r2SCAN+rVV10 run on Ba₃Ge₂Se₂ [No. 38], neutral Se vacancy finished: net moment change per monovacancy (ΔM_vac) = 1.96 μ_B
r2SCAN run on InSiAsO₆ [No. 149], neutral O vacancy finished: net moment change per monovacancy (ΔM_vac) = 0.00 μ_B
r2SCAN run on CdZn₃As₄O₁₄ [No. 4], neutral O vacancy finished: net moment change per monovacancy (ΔM_vac) = 0.00 μ_B
r2SCAN run on ZrTi₃N₄ [No. 221], neutral N vacancy finished: net moment change per monovacancy (ΔM_vac) = 0.00 μ_B
r2SCAN run on KLu₂CuS₄ [No. 63], neutral S vacancy finished: net moment change per monovacancy (ΔM_vac) = 0.00 μ_B
r2SCAN run on Sr₃Cu₂O₆ [No. 139], neutral O vacancy finished: net moment change per monovacancy (ΔM_vac) = 1.53 μ_B
r2SCAN run on TaNi₁₃Pd₂Al₄ [No. 83], neutral Al vacancy finished: net moment change per monovacancy (ΔM_vac) = 2.16 μ_B
r2SCAN run on Ti₂FeRh [No. 225], neutral Fe vacancy finished: net moment change per monovacancy (ΔM_vac) = -1.74 μ_B